O elimination from cyclo[CH(O)CHCHCHCHCH]* to give C6H6* and O* on the (110) facet of W by rev-vdW-DF2 -> TS O···C distance (bond cleavage) 1.85 Å, absolute value of the transition-state imaginary frequency, frozen slab 416 1/cm, q_ads(TS), net Bader charge -1.86 e, ZPVE correction to the forward barrier height -0.06 eV